Computed values

| Formula | Symmetry | Case | experiment | Functional | Remark | Result |
|---|---|---|---|---|---|---|
| CrPdLiO4 | Imma, orthorhombic | - | - | r2SCAN+U | - | net magnetic moment 0.00 μB/atom |
| Sn2BeO5 | Cmcm, orthorhombic | - | - | HSE06 | - | net magnetic moment 0.00 μB/atom |
| Au2Ag3K | Cmmm, orthorhombic | - | - | r²SCAN | - | density 9.76 g/cm³; cohesive energy 2.85 eV/atom; states at Fermi level 0.254 per eV per atom |
| LuZn2AuTe4 | R3m | (11-20) surface | - | r2SCAN+rVV10 | - | surface energy 0.47 J/m2 |
| CuSbTe2 | Cmc21, orthorhombic | - | - | r2SCAN+rVV10 | - | density 6.21 g/cm³; energy above competing phases 51 meV/atom; cohesive energy 3.04 eV/atom |
| Li5MgAlSi | R3m | - | - | r²SCAN | - | volume 16.5 Å³/atom |
| LuTlTe2 | R-3m, rhombohedral | (0001) face | - | r2SCAN+rVV10 | - | surface energy 0.33 J/m2 |
| V4NaO9 | Pc, monoclinic | - | - | r2SCAN+U | - | volume 12.0 Å³/atom |
| BiNa3Se3 | P213, cubic | - | - | r²SCAN | - | net magnetic moment 0.00 μB/atom |
| ordered Cs2BeSn0.5Ge0.5Te4 | F222, orthorhombic | - | - | HSE06 | - | calculated band gap 1.73 eV |
| BiGeTe4 | P-3m1 | (01-14) surface | - | r²SCAN | - | surface energy 0.25 J/m2 |
| CrGa5Mn4Ag5Te15 | Cm, monoclinic | temperature: 300 | - | r²SCAN | - | share of the heat-carrying phonons' scattering that is by four-phonon collisions at 300 K by the Boltzmann equation in r2SCAN 19.1 %; free path beyond which half of the heat is carried at 300 K by the Boltzmann equation in r2SCAN 67.6 nm |
| GaBa3N3 | P21/c, monoclinic | - | - | HSEsol | - | volume 19.2 Å³/atom |
| V2TlNa2Cs3O8 | Pm, monoclinic | (1 1 0) face | - | r²SCAN | - | surface energy 0.31 J/m2 |
| chalcopyrite BeSiP2 | - | - | - | HSE06 | - | calculated least direct gap 1.85 eV; density 2.48 g/cm³; energy above competing phases -148 meV/atom |
| LuB | R-3m, rhombohedral | - | - | r2SCAN+rVV10 | - | formation energy -0.54 eV/atom |
| ZnSiSb2 | I-42d, tetragonal | carriers: electrons | - | a model fitted to full electron-phonon transport (PBEsol, on bands fitted to HSE06's, with spin-orbit coupling) | not converged | peak power factor with electrons 41 μW/(cm K²) |
| AlZn6Cu6 | Fmm2, orthorhombic | (1 0 0) face | - | r²SCAN | - | surface energy 1.39 J/m2 |
| Pb2TeS | Pmn21 | - | - | r²SCAN | - | density 7.54 g/cm³; energy above competing phases 46 meV/atom; cohesive energy 3.25 eV/atom |
| AlFe3 | I4/mmm, tetragonal | - | AlFe3 (Fm-3m): ordered moment = 1.46 μB (for Fe, Fe II site, average), saturation magnetisation = 1.1 T (293 K) | r²SCAN | - | largest atomic moment 2.64 μB; magnetisation 1.78 T; size of the spin polarisation at Fermi level 34 %; lead of parallel spins over the best other order 150 meV per magnetic atom |
| PdMgO2 | P42/mmc, tetragonal | temperature: 300, grain: 20 | - | Boltzmann equation in PET-MAD, on a structure that the potential relaxed and DFT didn't | - | mean lattice thermal conductivity at 300 K by the Boltzmann equation in a learned potential 49.67 W/(m K); lattice thermal conductivity in its best direction at 300 K by the Boltzmann equation in a learned potential 60.69 W/(m K); lattice thermal conductivity in its worst direction at 300 K by the Boltzmann equation in a learned potential 27.62 W/(m K); ratio of the best direction's lattice thermal conductivity to the worst's at 300 K by the Boltzmann equation in a learned potential 2.20; mean lattice thermal conductivity with one isotope of each element at 300 K by the Boltzmann equation in a learned potential 54.13 W/(m K); mean width of the phonons, as a share of their frequency, at 300 K by the Boltzmann equation in a learned potential 0.58 % |
| ordered Hf0.25Zr0.5Ti0.25O2 | P21, monoclinic | (2 1 0) face | - | r2SCAN+rVV10 | - | surface energy 1.52 J/m2 |
| In5CdO8 | F-43m, cubic | - | - | r2SCAN+rVV10 | - | formation energy -1.74 eV/atom |
| Mo2SiTeSe5 | P2, monoclinic | - | - | r2SCAN+rVV10 | - | density 5.08 g/cm³; energy above competing phases 43 meV/atom; cohesive energy 4.21 eV/atom |
| TiRb2Cs2O4 | P-1, triclinic | - | - | r²SCAN | - | net magnetic moment 0.00 μB/atom |
| Hf6CI12 | R-3 | - | - | HSE06 | - | highest vibration at Γ, without the longitudinal shift, in HSE06 667 cm⁻¹ |
| DyCuAl3 | I4mm | - | - | r²SCAN | - | shear modulus 52 GPa; Young's modulus 132 GPa |
| AcAlBaO4 | P212121, orthorhombic | temperature: 600 | - | Boltzmann equation in PET-MAD, on a structure that the potential relaxed and DFT didn't | - | share of the lattice thermal conductivity that is tunnelling between modes at 600 K by the Boltzmann equation in a learned potential 42.41 %; share of the heat-carrying phonons' scattering that is by four-phonon collisions at 600 K by the Boltzmann equation in a learned potential 8.6 %; free path beyond which half of the heat is carried at 600 K by the Boltzmann equation in a learned potential 8.7 nm; lattice thermal conductivity along a at 600 K by the Boltzmann equation in a learned potential 1.31 W/(m K); lattice thermal conductivity along b at 600 K by the Boltzmann equation in a learned potential 1.20 W/(m K); lattice thermal conductivity along c at 600 K by the Boltzmann equation in a learned potential 1.10 W/(m K) |
| Cu6CaO8 | Fm-3m, cubic | - | - | r²SCAN | the magnetic order is undecided | net magnetic moment 0.13 μB/atom |
| LuScH2O2 | P-4m2 | temperature: 300, grain: 20 | - | Boltzmann equation in r2SCAN | - | mean lattice thermal conductivity at 300 K by the Boltzmann equation in r2SCAN 13.36 W/(m K); lattice thermal conductivity in its worst direction at 300 K by the Boltzmann equation in r2SCAN 11.17 W/(m K); ratio of the best direction's lattice thermal conductivity to the worst's at 300 K by the Boltzmann equation in r2SCAN 1.29; mean width of the phonons, as a share of their frequency, at 300 K by the Boltzmann equation in r2SCAN 2.00 %; share of the lattice thermal conductivity that is tunnelling between modes at 300 K by the Boltzmann equation in r2SCAN 1.00 %; mean lattice thermal conductivity in r2SCAN at 300 K in grains of 20 nm 4.6 W/(m K) |
| NiTi2Si2 | C2/m, monoclinic | - | - | r²SCAN | - | resistivity at 300 K of a square wire 8 nm wide in r2SCAN, with any correction for spin-orbit coupling 98.9 μΩ cm; Drude lifetime of the electrons at 300 K in r2SCAN, with any correction for spin-orbit coupling 9.5 fs; phonon-limited resistivity at 77 K by Ziman's formula in r2SCAN, with any correction for spin-orbit coupling 11.18 μΩ cm; plasma energy in r2SCAN, with any correction for spin-orbit coupling 2.39 eV; rise of the phonon-limited resistivity with temperature at 300 K 0.386 % per K; ratio of the highest to the lowest resistivity by direction in r2SCAN, with any correction for spin-orbit coupling 1.60 |
| rocksalt ScAs | - | - | formation enthalpy = -272.7 kJ/mol, or -1.413 eV/atom (NaCl type, 298 K) | r²SCAN | - | formation energy -1.59 eV/atom |